DFT results

GGA-PBEsol run on beta-Nb2N (space group P-31m), neutral Nb vacancy, 27-atom cell finished: average outward movement of the atoms coordinating the defect site = 0.039 Å, maximum displacement of a host atom from its unrelaxed position = 0.122 Å